Computed values

According to rev-vdW-DF2, Ni/Si-terminated NiSi(010) with one Si atom 5.0 Å below the surface replaced by Ga (b < a < c setting) has a height of Ga above the clean surface's top atoms of -4.96 Å, a displacement of Ga from the lattice site of 0.05 Å, a distance from Ga to the nearest Ni of 2.36 Å, a distance from Ga to the nearest Si of 2.70 Å, a Bader charge of Ga of 0.40 e and a largest displacement of a host atom of 0.12 Å.